Sr3CaMg8 in R3m was studied in DFT-r2SCAN, where its reflectance at 450 nm equals 50 %, its reflectance at 550 nm equals 78 %, its reflectance at 633 nm equals 82 % and its reflectance at 650 nm equals 82 %. Zr3Ti4 in P63/m was studied in DFT-r2SCAN, where its reflectance at 450 nm equals 60 %, its reflectance at 550 nm equals 59 %, its reflectance at 633 nm equals 61 % and its reflectance at 650 nm equals 60 %. BaSr₂CaCu in #123 was studied in DFT-r2SCAN, where its reflectance at 450 nm equals 46 %, its reflectance at 550 nm equals 69 %, its reflectance at 633 nm equals 60 % and its reflectance at 650 nm equals 60 %. Within DFT-r2SCAN, PdCuAuAl in #216 is found to have a reflectance at 450 nm of 45 %, a reflectance at 550 nm of 62 %, a reflectance at 633 nm of 82 % and a reflectance at 650 nm of 88 %. Within DFT-r2SCAN, Y5P4Se in C2/m is found to have a reflectance at 450 nm of 34 %, a reflectance at 550 nm of 33 %, a reflectance at 633 nm of 31 % and a reflectance at 650 nm of 31 %. Within DFT-r2SCAN, Sc₄Ni₂Ru in #166 is found to have a reflectance at 450 nm of 44 %, a reflectance at 550 nm of 42 %, a reflectance at 633 nm of 41 % and a reflectance at 650 nm of 45 %. Within DFT-r2SCAN, Rh₅ZnGa₆ in #71 is found to have a reflectance at 450 nm of 49 %, a reflectance at 550 nm of 46 %, a reflectance at 633 nm of 47 % and a reflectance at 650 nm of 48 %. Within DFT-r2SCAN, CaCuIn₂ in #63 is found to have a reflectance at 450 nm of 59 %, a reflectance at 550 nm of 61 %, a reflectance at 633 nm of 56 % and a reflectance at 650 nm of 56 %. AcNiSi₃ in #107 was studied in DFT-r2SCAN, where its reflectance at 450 nm equals 56 %, its reflectance at 550 nm equals 55 %, its reflectance at 633 nm equals 56 % and its reflectance at 650 nm equals 55 %. WB₄ in #194 was studied in DFT-r2SCAN, where its reflectance at 450 nm equals 46 %, its reflectance at 550 nm equals 52 %, its reflectance at 633 nm equals 54 % and its reflectance at 650 nm equals 54 %. Within DFT-r2SCAN, MgCu4Sb2 in P42/mnm is found to have a reflectance at 450 nm of 51 %, a reflectance at 550 nm of 58 %, a reflectance at 633 nm of 57 % and a reflectance at 650 nm of 58 %. Within DFT-r2SCAN, Pd₄Cu₅Au in #123 is found to have a reflectance at 450 nm of 55 %, a reflectance at 550 nm of 61 %, a reflectance at 633 nm of 64 % and a reflectance at 650 nm of 65 %. Within DFT-r2SCAN, La3IrIn5 in P-62m is found to have a reflectance at 450 nm of 53 %, a reflectance at 550 nm of 52 %, a reflectance at 633 nm of 52 % and a reflectance at 650 nm of 51 %. Within DFT-r2SCAN, La₂YRh₄As₃ in #115 is found to have a reflectance at 450 nm of 48 %, a reflectance at 550 nm of 48 %, a reflectance at 633 nm of 48 % and a reflectance at 650 nm of 47 %. Sc₅Sn₃S in #193 was studied in DFT-r2SCAN, where its reflectance at 450 nm equals 45 %, its reflectance at 550 nm equals 51 %, its reflectance at 633 nm equals 50 % and its reflectance at 650 nm equals 51 %. Within r2SCAN+rVV10, Ag₂AuSiTe₄ in #121 is found to have a reflectance at 450 nm of 30 %, a reflectance at 550 nm of 28 %, a reflectance at 633 nm of 29 % and a reflectance at 650 nm of 29 %. Y2Pd9Sb in P4/mmm was studied in DFT-r2SCAN, where its reflectance at 450 nm equals 53 %, its reflectance at 550 nm equals 53 %, its reflectance at 633 nm equals 50 % and its reflectance at 650 nm equals 50 %. Within DFT-r2SCAN, Pd2RhS2 in Ibam is found to have a reflectance at 450 nm of 53 %, a reflectance at 550 nm of 56 %, a reflectance at 633 nm of 55 % and a reflectance at 650 nm of 55 %. MgZr₃Ir₄ in #166 was studied in DFT-r2SCAN, where its reflectance at 450 nm equals 43 %, its reflectance at 550 nm equals 38 %, its reflectance at 633 nm equals 46 % and its reflectance at 650 nm equals 48 %. Within DFT-r2SCAN, ordered SrGa₀.₅Al₀.₅ in #11 is found to have a reflectance at 450 nm of 42 %, a reflectance at 550 nm of 45 %, a reflectance at 633 nm of 45 % and a reflectance at 650 nm of 45 %. Within DFT-r2SCAN, Hf₃RuGa₃ in #63 is found to have a reflectance at 450 nm of 44 %, a reflectance at 550 nm of 50 %, a reflectance at 633 nm of 55 % and a reflectance at 650 nm of 55 %. Sc₄Ru₂CuZn in #166 was studied in DFT-r2SCAN, where its reflectance at 450 nm equals 45 %, its reflectance at 550 nm equals 49 %, its reflectance at 633 nm equals 44 % and its reflectance at 650 nm equals 45 %. Mg₈Ir₂Ag in #12 was studied in DFT-r2SCAN, where its reflectance at 450 nm equals 60 %, its reflectance at 550 nm equals 62 %, its reflectance at 633 nm equals 60 % and its reflectance at 650 nm equals 60 %. Ba₂Sr₄Sb₃O₂ in #139 was studied in r2SCAN+rVV10, where its reflectance at 450 nm equals 29 %, its reflectance at 550 nm equals 20 %, its reflectance at 633 nm equals 17 % and its reflectance at 650 nm equals 16 %.